[r²SCAN + spin-orbit coupling] BiInSe2 [C2/m], p-type carriers (remark: The undoped crystal's own electrons and holes change the coefficient by 10 μV/K or more up to 10²⁰ per cm³ at 300 K, up to 10²⁰ at 600 K and up to 10²⁰ at 900 K, and the second set's often at heavier doping and lower temperature too. Those values hang on the overlap, and on giving electrons and holes the same relaxation time. r2SCAN can close a real gap. HSE06 gives these bands no gap): thermopower S with 1e+18 carriers/cm³ at 600 K = 28 uV/K, thermopower S with 1e+19 carriers/cm³ at 600 K = 29 uV/K, thermopower S with 1e+20 carriers/cm³ at 600 K = 38 uV/K, thermopower S with 1e+21 carriers/cm³ at 600 K = 12 uV/K
[r²SCAN + spin-orbit coupling] Li2ZrTeO6 [R3], p-type carriers: thermopower S with 1e+18 carriers/cm³ at 600 K = 857 uV/K, thermopower S with 1e+19 carriers/cm³ at 600 K = 659 uV/K, thermopower S with 1e+20 carriers/cm³ at 600 K = 461 uV/K, thermopower S with 1e+21 carriers/cm³ at 600 K = 265 uV/K
[r²SCAN + spin-orbit coupling] Y2CH2 [P-3m1], conduction electrons (remark: The undoped crystal's own electrons and holes change the coefficient by 10 μV/K or more up to 10²¹ per cm³ at 300 K, up to 10²¹ at 600 K and up to 10²¹ at 900 K, and the second set's often at heavier doping and lower temperature too. Those values hang on the overlap, and on giving electrons and holes the same relaxation time. r2SCAN can close a real gap. HSE06 gives these bands no gap): thermopower S with 1e+18 carriers/cm³ at 600 K = -40 uV/K, thermopower S with 1e+19 carriers/cm³ at 600 K = -41 uV/K, thermopower S with 1e+20 carriers/cm³ at 600 K = -48 uV/K, thermopower S with 1e+21 carriers/cm³ at 600 K = -58 uV/K
[r²SCAN + spin-orbit coupling] C2H6BaN8O4 [C2/c], conduction electrons: thermopower S with 1e+18 carriers/cm³ at 600 K = -759 uV/K, thermopower S with 1e+19 carriers/cm³ at 600 K = -560 uV/K, thermopower S with 1e+20 carriers/cm³ at 600 K = -361 uV/K, thermopower S with 1e+21 carriers/cm³ at 600 K = -158 uV/K
[r²SCAN + spin-orbit coupling] CsOH [Pnma], conduction electrons: thermopower S with 1e+18 carriers/cm³ at 600 K = -609 uV/K, thermopower S with 1e+19 carriers/cm³ at 600 K = -412 uV/K, thermopower S with 1e+20 carriers/cm³ at 600 K = -225 uV/K, thermopower S with 1e+21 carriers/cm³ at 600 K = -70 uV/K
[r²SCAN + spin-orbit coupling] Mg3In2F8 [C2/m], p-type carriers: thermopower S with 1e+18 carriers/cm³ at 600 K = 667 uV/K, thermopower S with 1e+19 carriers/cm³ at 600 K = 469 uV/K, thermopower S with 1e+20 carriers/cm³ at 600 K = 273 uV/K, thermopower S with 1e+21 carriers/cm³ at 600 K = 94 uV/K
[r²SCAN + spin-orbit coupling] rock-salt SmBi, conduction electrons (remark: The undoped crystal's own electrons and holes change the coefficient by 10 μV/K or more up to 10²¹ per cm³ at 300 K, up to 10²¹ at 600 K and up to 10²¹ at 900 K, and the second set's often at heavier doping and lower temperature too. Those values hang on the overlap, and on giving electrons and holes the same relaxation time. r2SCAN can close a real gap. In the DFT code and without spin-orbit coupling, HSE06 gives these bands no gap): thermopower S with 1e+18 carriers/cm³ at 600 K = -17 uV/K, thermopower S with 1e+19 carriers/cm³ at 600 K = -17 uV/K, thermopower S with 1e+20 carriers/cm³ at 600 K = -17 uV/K, thermopower S with 1e+21 carriers/cm³ at 600 K = -20 uV/K
[HSE06 + spin-orbit coupling] NbO2 [C2/m], electrons: thermopower S with 1e+18 carriers/cm³ at 600 K = -142 uV/K, thermopower S with 1e+19 carriers/cm³ at 600 K = -222 uV/K, thermopower S with 1e+20 carriers/cm³ at 600 K = -254 uV/K, thermopower S with 1e+21 carriers/cm³ at 600 K = -90 uV/K
[r²SCAN + spin-orbit coupling] Bi2TiO5 [Cmc21], p-type carriers: thermopower S with 1e+18 carriers/cm³ at 600 K = 750 uV/K, thermopower S with 1e+19 carriers/cm³ at 600 K = 552 uV/K, thermopower S with 1e+20 carriers/cm³ at 600 K = 357 uV/K, thermopower S with 1e+21 carriers/cm³ at 600 K = 180 uV/K
[HSE06 + spin-orbit coupling] Rb2Sr(SeO4)2 [R-3m], electrons: thermopower S with 1e+18 carriers/cm³ at 600 K = -491 uV/K, thermopower S with 1e+19 carriers/cm³ at 600 K = -296 uV/K, thermopower S with 1e+20 carriers/cm³ at 600 K = -122 uV/K
[HSE06 + spin-orbit coupling] Cu2GaAlSe2S2 [C2], conduction electrons: thermopower S with 1e+18 carriers/cm³ at 600 K = -375 uV/K, thermopower S with 1e+19 carriers/cm³ at 600 K = -189 uV/K, thermopower S with 1e+20 carriers/cm³ at 600 K = -64 uV/K
[HSE06 + spin-orbit coupling] Ag2GaAlTe4 [I-4], electrons: thermopower S with 1e+18 carriers/cm³ at 600 K = -354 uV/K, thermopower S with 1e+19 carriers/cm³ at 600 K = -189 uV/K, thermopower S with 1e+20 carriers/cm³ at 600 K = -112 uV/K
[r²SCAN + spin-orbit coupling] SrS3 [P-421m], conduction electrons: thermopower S with 1e+18 carriers/cm³ at 600 K = -664 uV/K, thermopower S with 1e+19 carriers/cm³ at 600 K = -467 uV/K, thermopower S with 1e+20 carriers/cm³ at 600 K = -280 uV/K, thermopower S with 1e+21 carriers/cm³ at 600 K = -131 uV/K
[r²SCAN + spin-orbit coupling] chalcopyrite CuGaS2 [I-42d], holes: thermopower S with 1e+18 carriers/cm³ at 600 K = 678 uV/K, thermopower S with 1e+19 carriers/cm³ at 600 K = 481 uV/K, thermopower S with 1e+20 carriers/cm³ at 600 K = 294 uV/K, thermopower S with 1e+21 carriers/cm³ at 600 K = 142 uV/K
[r²SCAN + spin-orbit coupling] In2SnS [I-42d], p-type carriers (remark: The undoped crystal's own electrons and holes change the coefficient by 10 μV/K or more up to 10¹⁹ per cm³ at 300 K, up to 10²⁰ at 600 K and up to 10²⁰ at 900 K, and the second set's often at heavier doping and lower temperature too. Those values, of which some even have their sign reversed, hang on the gap, and on giving electrons and holes the same relaxation time. r2SCAN can close a real gap. HSE06 gives these bands a gap of 0.25 eV): thermopower S with 1e+18 carriers/cm³ at 600 K = -61 uV/K, thermopower S with 1e+19 carriers/cm³ at 600 K = -3 uV/K, thermopower S with 1e+20 carriers/cm³ at 600 K = 229 uV/K, thermopower S with 1e+21 carriers/cm³ at 600 K = 134 uV/K
[r²SCAN + spin-orbit coupling] Y3WB7 [Cmcm], p-type carriers (remark: The undoped crystal's own electrons and holes change the coefficient by 10 μV/K or more up to 10²¹ per cm³ at 300 K, up to 10²¹ at 600 K and up to 10²¹ at 900 K, and the second set's often at heavier doping and lower temperature too. Those values, of which some even have their sign reversed, hang on the overlap, and on giving electrons and holes the same relaxation time. r2SCAN can close a real gap. HSE06 gives these bands no gap): thermopower S with 1e+18 carriers/cm³ at 600 K = -7 uV/K, thermopower S with 1e+19 carriers/cm³ at 600 K = -6 uV/K, thermopower S with 1e+20 carriers/cm³ at 600 K = -1 uV/K, thermopower S with 1e+21 carriers/cm³ at 600 K = 39 uV/K
[HSE06 + spin-orbit coupling] LiNbO3-type ZnTiO3, conduction electrons: thermopower S with 1e+18 carriers/cm³ at 600 K = -860 uV/K, thermopower S with 1e+19 carriers/cm³ at 600 K = -662 uV/K, thermopower S with 1e+20 carriers/cm³ at 600 K = -464 uV/K, thermopower S with 1e+21 carriers/cm³ at 600 K = -267 uV/K
[HSE06 + spin-orbit coupling] CaAlF5 [P21/c], electrons: thermopower S with 1e+18 carriers/cm³ at 600 K = -509 uV/K, thermopower S with 1e+19 carriers/cm³ at 600 K = -313 uV/K, thermopower S with 1e+20 carriers/cm³ at 600 K = -136 uV/K
[r²SCAN + spin-orbit coupling] BeZnSn2As4 [I-4], p-type carriers (remark: The undoped crystal's own electrons and holes change the coefficient by 10 μV/K or more up to 10¹⁸ per cm³ at 900 K, and the second set's often at heavier doping and lower temperature too. Those values hang on the gap, and on giving electrons and holes the same relaxation time. r2SCAN usually makes a gap too narrow. HSE06 gives these bands a gap of 1.09 eV): thermopower S with 1e+18 carriers/cm³ at 600 K = 538 uV/K, thermopower S with 1e+19 carriers/cm³ at 600 K = 346 uV/K, thermopower S with 1e+20 carriers/cm³ at 600 K = 177 uV/K, thermopower S with 1e+21 carriers/cm³ at 600 K = 73 uV/K
[HSE06 + spin-orbit coupling] Ag2VO2(PO4) [C2/m], p-type carriers (remark: The holes are so heavy that they may hop rather than move in bands, which the calculation assumes): thermopower S with 1e+18 carriers/cm³ at 600 K = 785 uV/K, thermopower S with 1e+19 carriers/cm³ at 600 K = 586 uV/K, thermopower S with 1e+20 carriers/cm³ at 600 K = 388 uV/K, thermopower S with 1e+21 carriers/cm³ at 600 K = 192 uV/K
[r²SCAN + spin-orbit coupling] BaZr2F10 [C2/c], conduction electrons: thermopower S with 1e+18 carriers/cm³ at 600 K = -740 uV/K, thermopower S with 1e+19 carriers/cm³ at 600 K = -542 uV/K, thermopower S with 1e+20 carriers/cm³ at 600 K = -343 uV/K, thermopower S with 1e+21 carriers/cm³ at 600 K = -148 uV/K
[HSE06 + spin-orbit coupling] Mg3HfTi2N6 [C2/m], p-type carriers: thermopower S with 1e+18 carriers/cm³ at 600 K = 608 uV/K, thermopower S with 1e+19 carriers/cm³ at 600 K = 411 uV/K, thermopower S with 1e+20 carriers/cm³ at 600 K = 230 uV/K, thermopower S with 1e+21 carriers/cm³ at 600 K = 111 uV/K
[HSE06 + spin-orbit coupling] CuIrSiS4 [Imma], conduction electrons: thermopower S with 1e+18 carriers/cm³ at 600 K = -496 uV/K, thermopower S with 1e+19 carriers/cm³ at 600 K = -302 uV/K, thermopower S with 1e+20 carriers/cm³ at 600 K = -135 uV/K, thermopower S with 1e+21 carriers/cm³ at 600 K = -80 uV/K
[HSE06 + spin-orbit coupling] IrAsS4 [C2/m], p-type carriers: thermopower S with 1e+18 carriers/cm³ at 600 K = 744 uV/K, thermopower S with 1e+19 carriers/cm³ at 600 K = 547 uV/K, thermopower S with 1e+20 carriers/cm³ at 600 K = 353 uV/K, thermopower S with 1e+21 carriers/cm³ at 600 K = 174 uV/K
[HSE06 + spin-orbit coupling] NH4In(HPO3)2 [P63mc], conduction electrons: thermopower S with 1e+18 carriers/cm³ at 600 K = -560 uV/K, thermopower S with 1e+19 carriers/cm³ at 600 K = -363 uV/K, thermopower S with 1e+20 carriers/cm³ at 600 K = -182 uV/K, thermopower S with 1e+21 carriers/cm³ at 600 K = -49 uV/K
[HSE06 + spin-orbit coupling] In2AsP [I-42d], p-type carriers: thermopower S with 1e+18 carriers/cm³ at 600 K = 576 uV/K, thermopower S with 1e+19 carriers/cm³ at 600 K = 380 uV/K, thermopower S with 1e+20 carriers/cm³ at 600 K = 202 uV/K, thermopower S with 1e+21 carriers/cm³ at 600 K = 82 uV/K
[r²SCAN+U + spin-orbit coupling] double perovskite Sr2CoNbO6 [Fm-3m], p-type carriers: thermopower S with 1e+18 carriers/cm³ at 600 K = 895 uV/K, thermopower S with 1e+19 carriers/cm³ at 600 K = 697 uV/K, thermopower S with 1e+20 carriers/cm³ at 600 K = 499 uV/K, thermopower S with 1e+21 carriers/cm³ at 600 K = 302 uV/K
[r²SCAN + spin-orbit coupling] Na3SbO4 [P2/c], p-type carriers (remark: The holes are so heavy that they may hop rather than move in bands, which the calculation assumes): thermopower S with 1e+18 carriers/cm³ at 600 K = 851 uV/K, thermopower S with 1e+19 carriers/cm³ at 600 K = 653 uV/K, thermopower S with 1e+20 carriers/cm³ at 600 K = 454 uV/K, thermopower S with 1e+21 carriers/cm³ at 600 K = 254 uV/K
[HSE06 + spin-orbit coupling] Cu2CdIn2Se5 [Cm], conduction electrons: thermopower S with 1e+18 carriers/cm³ at 600 K = -270 uV/K, thermopower S with 1e+19 carriers/cm³ at 600 K = -118 uV/K
[r²SCAN + spin-orbit coupling] Rb2LiAsO4 [Cmc21], holes (remark: The holes are so heavy that they may hop rather than move in bands, which the calculation assumes): thermopower S with 1e+18 carriers/cm³ at 600 K = 800 uV/K, thermopower S with 1e+19 carriers/cm³ at 600 K = 602 uV/K, thermopower S with 1e+20 carriers/cm³ at 600 K = 404 uV/K, thermopower S with 1e+21 carriers/cm³ at 600 K = 207 uV/K
[r²SCAN + spin-orbit coupling] Hg2TeO3 [Pma2], p-type carriers: thermopower S with 1e+18 carriers/cm³ at 600 K = 592 uV/K, thermopower S with 1e+19 carriers/cm³ at 600 K = 394 uV/K, thermopower S with 1e+20 carriers/cm³ at 600 K = 204 uV/K, thermopower S with 1e+21 carriers/cm³ at 600 K = 60 uV/K
[r²SCAN + spin-orbit coupling] Y6PdBr10 [P-1], p-type carriers (remark: The undoped crystal's own electrons and holes change the coefficient by 10 μV/K or more up to 10¹⁹ per cm³ at 600 K and up to 10²⁰ at 900 K, and the second set's often at heavier doping and lower temperature too. Those values, of which some even have their sign reversed, hang on the gap, and on giving electrons and holes the same relaxation time. r2SCAN usually makes a gap too narrow. HSE06 gives these bands a gap of 0.72 eV): thermopower S with 1e+18 carriers/cm³ at 600 K = -121 uV/K, thermopower S with 1e+19 carriers/cm³ at 600 K = 362 uV/K, thermopower S with 1e+20 carriers/cm³ at 600 K = 262 uV/K, thermopower S with 1e+21 carriers/cm³ at 600 K = 80 uV/K